DFT results

GaP, niobium replacing gallium (Nb_Ga), total magnetic moment 2 μB for q = 0 and 1 μB for q = -1 | HISS (remark: the spin is unsure; such barriers missed their lab check, and real ones can be far lower) | classical activation energy for electron capture at charge 0, from the CC diagram: 0.00 eV | non-radiative electron-capture barrier by Marcus theory, starting from charge state 0: 0.00 eV
reaction Mo((CH3)3CN)2(N(CH3)2)2* → Mo(CH3C(CH2)(CH3)N)((CH3)3CN)(N(CH3)2)2* + H* on Mo/Si-terminated tetragonal MoSi2(110) | RPBE//rev-vdW-DF2 | ETS − E(gas-phase reactant): 1.64 eV
amorphous-phase As2Se3, reaction Se-Se + HF → Se-F + H-Se of one molecule with one Se-Se bond, one 2.35 Å site chosen for a low transition-state energy, attacked Se having 1 Se and 1 As nearest neighbours, leaving Se having 1 Se and 1 As, at an angle of 92° to the bond | r2SCAN on r2SCAN+rVV10 geometries (remark: barely checked against measurements; a learned potential made the glass; other bonds change too; probably about 0.2 eV too low, to judge by coupled cluster on molecules; the highest of 2 saddles; the attacked bond doesn't fully break; a higher saddle may lie on the way) | ETS (vs. free gas + empty glass): 1.63 eV | transition-state energy above the molecule's lowest state beside the bond: 1.93 eV
gas-phase protolysis Ni(dmap)2 + CH3OH → Ni(CH3O)(dmap) + Hdmap, Hdmap: 1-dimethylamino-2-propanol, dmap: 1-dimethylamino-2-propoxide | transition-state theory with Eckart tunneling on ωB97M-V//ωB97X-D3(BJ) (ωB97X-V for some structures) (remark: this method missed its lab check on rates; in ωB97M-V at 300 °C it's limited by the products' separation, so only an upper bound; needs a change of spin, so may be far slower; another path, which needs no crossing of spins, may set the rate; overstated, as the saddle lies below the reactants) | log10 of the per-collision reaction efficiency for the triplet channel at 100 °C in the high-pressure limit: -8.7 | log10 of the per-collision reaction efficiency for the triplet channel at 200 °C in the high-pressure limit: -6.1 | log10 of the per-collision reaction efficiency for the triplet channel at 300 °C in the high-pressure limit: -4.5 | log10 of the per-collision reaction efficiency for the triplet channel at 400 °C in the high-pressure limit: -3.3
quartz (SiO2) (P3221, no. 154), germanium replacing silicon paired with carbon replacing silicon (Ge_Si–C_Si), most stable geometry for each charge state | hybrid DFT (HSE06) (remark: not checked against measurements) | V_rel (q = +1, EF = VBM): -16.2 Å3 | relaxation volume of the defect with charge +1, electron chemical potential at the CBM: 0.6 Å3
V_Si near the SiO2/4H-SiC(1-100) interface, 1.9 Å into the 4H-SiC from interface 1, at a site bonded to 4 C, Fermi level at the VBM of 4H-SiC, against Si | HISS (remark: one site in one model; the defect moves or rebonds away from this site; a broken-symmetry spin state; not checked against measurements) | formation energy of the defect with charge q = 0: 7.28 eV
4H-SiC(000-1), with one H on each top C atom, after replacing 12.2 H per nm² by Br, 0.98 nm² cell | HSE06//r2SCAN+rVV10 (remark: a rebuilt layer, which a real surface needn't reach; on the hexagonally stacked one of this polytype's two terraces; r2SCAN+rVV10 missed its lab check on level shifts) | valence band edge of the top half of the slab, referenced to the vacuum level: -4.47 eV | LUMO level of the upper half of the slab relative to vacuum: -3.35 eV
aqueous [Pt(C3H4N2)2(H2O)2]²⁺ ion, square planar, singlet, ligand bound by 2 ring N, protonated at ring N ×2; ligand, in any protonation state: pyrazole | ωB97M-V/SMD//B3LYP-D4 with 12 explicit outer waters | intrinsic atomic orbital charge summed over the explicit outer waters: 0.52 e